DFT results

Crystal, Symmetry, Method, Result
Ti4WZn3, P4/mmm, DFT (r2SCAN), ρλ figure of merit along the worst transport axis 32.7 ×10⁻¹⁶ Ω m²
Y3Au3Zn8, C2/m, DFT (r2SCAN), 11 component of the elastic stiffness tensor in Voigt notation 154 GPa; 12 component of the elastic stiffness tensor in Voigt notation 60.9 GPa; 13 component of the elastic stiffness tensor in Voigt notation 68.4 GPa; 22 component of the elastic stiffness tensor in Voigt notation 153 GPa; 23 component of the elastic stiffness tensor in Voigt notation 89.5 GPa; 33 component of the elastic stiffness tensor in Voigt notation 149 GPa
AcScZn2Al2, P-3m1, DFT (r2SCAN), average Bader volume per Ac atom 29.6 Å3; average Bader volume per Sc atom 12.1 Å3; average Bader volume per Zn atom 25.1 Å3; average Bader volume per Al atom 19.7 Å3
K2MgTe2, Ibam, r2SCAN+rVV10, energy above the convex hull 0.0 meV/atom; atomisation energy per atom 2.97 eV atom⁻¹; ρ 3.22 g cm⁻³; formation enthalpy with spin-orbit coupling -1.225 eV atom⁻¹
Ni6PtCu5, Immm, DFT (r2SCAN), DOS at E_F 0.85 per eV per atom
La3Rh7As4, C2/m, DFT (r2SCAN), average interband contribution to Im(ε) in the 800–2500 nm range 32
Fe3NiP4, Pm, DFT (r2SCAN), "Fe 3d electron count per atom (filled states) 7.0; iron 3d band centre (filled states only, Fermi level at zero) -2.77 eV; Ni 3d electron count per atom (filled states) 8.8; nickel 3d band centre (filled states only, Fermi level at zero) -3.22 eV; P 3p electron count per atom (filled states) 3.6; phosphorus 3p band centre (filled states only, Fermi level at zero) -5.47 eV"
KNaCdO2, C2/m, DFT (r2SCAN), absolute value of the nuclear quadrupole coupling constant of sodium 2.93 MHz; maximum sodium nuclear quadrupole resonance (NQR) frequency 1.53 MHz; Cd-site V_zz 31.3 ×10²¹ V/m²; EFG asymmetry (Cd) 0.32